- SrIr2In2 (I4/mmm): r2SCAN ω$_p$ (E ∥ a) 4.1 eV, Drude plasma energy ħω_p in the c direction 5.0 eV
- MgPdBi (F-43m, #216): PBEsol with spin–orbit coupling ω$_p$ 5.1 eV, root-mean-square Fermi velocity 0.78 ×10⁶ m/s, DOS at E$_F$ summed over both spin channels 0.36 per eV per atom, electron-phonon coupling strength 0.31, electron-phonon coupling parameter for transport 0.30, median phonon energy weighted by α_tr²F(ω)/ω 11 meV
- Zr$_5$C$_3$As$_2$ (R-3m, #166): r2SCAN ω$_p$ 4.0 eV, root-mean-square Fermi velocity 0.49 ×10⁶ m/s, electron–phonon coupling-weighted log-average phonon energy ħω_log 28 meV, coupling-weighted RMS phonon energy 37 meV, EPC constant λ × second moment of the phonon energy ⟨ω²⟩ 700 meV², phonon energy at 50% of the integrated e-ph coupling strength λ 25 meV
- LaPdPb (P-62m, #189): PBEsol with spin–orbit coupling ω$_p$ (E ∥ a) 1.8 eV, Drude plasma energy ħω_p in the c direction 2.7 eV